CHCHCCHCHCHCCO adsorbate on Rh(100) by optB88-vdW//rev-vdW-DF2 (remark: the same calculation in rev-vdW-DF2 missed its lab check) → ΔE_form with CH4, H2O and H2 gases as the energy reference 7.10 eV
Al(CH3CH(CH2)CH3)(CH2CHCH2) adsorbed on Al-terminated Ni2Al3(10-11) by optB88-vdW//rev-vdW-DF2 (remark: the same calculation in rev-vdW-DF2 missed its lab check) → formation energy, ΔE_form, using solid Al, CH4 gas and H2 gas as references 3.71 eV
CH3CO adsorbate on Ir(100) by RPBE//rev-vdW-DF2 (remark: the same calculation in rev-vdW-DF2 missed its lab check) → ΔE_form with CH4, H2O and H2 gases as the energy reference 2.11 eV
AlH(CH3) adsorbed on Al-terminated RuAl(100) precovered with 1.9 dmbd per nm², 1.61 nm² cell, dmbd: 2,3-dimethylbutadiene by optB88-vdW//rev-vdW-DF2 (remark: the same calculation in rev-vdW-DF2 missed its lab check on clean surfaces; the program warned about an electronic state) → formation energy with respect to solid Al and gas-phase CH4 -0.21 eV